Simulation summary

compound & symmetry & case & method & remark & result \\
\hline
Mn2Sn3O8 & C2/m & (110) facet, 10.5 Å thick & HSE12s & doubtful: this k-mesh is coarse for a metal & ionization potential 7.4 eV \\
dimolybdenum nitride & Pmmn & - & DFT-LDA & - & density of states within about 0.4 eV of the Fermi energy 0.425 states/eV per atom \\
FrAg2CuSe2 & C2/m & Ca_Ag, 1-in-8 replacement & r²SCAN & - & unit-cell parameter a 9.510 Å; b-axis length 6.097 Å; lattice constant c 7.172 Å; average bond length at the dopant site (6 nearest neighbors) 2.996 Å; atomic volume change ΔΩ/Ω0 2.909 % \\
BaPbHf2O6 & Amm2 & Ba_i^×, 30-atom supercell & HSE & - & calculated max. energy gap near EF 1.215 eV; calculated gap between the highest occupied and lowest unoccupied levels 0.957 eV \\
AlB4P3Sb2 & R3m & - & HSE & - & median ħω of optical transitions 5.692 eV \\
Mo3VS3Se5 & P3m1 & Fe_Mo (site 1 of 3), 1-in-9 replacement & HSE & - & total spin moment per cell 5.024 μB; highest spin moment of any atom 2.634 μB \\
Fe4ZnGa & C2/m & (110) facet, 10.5 Å thick & BEEF-vdW & - & total magnetic moment per atom 1.6 μ_B/atom \\
KGdPdO3 & C2/m & V_Gd^×, 36-atom host supercell, chemical potentials taken from the elemental phases & r²SCAN & doubtful: it includes the strain energy of another functional's geometry & E_form 10.7 eV \\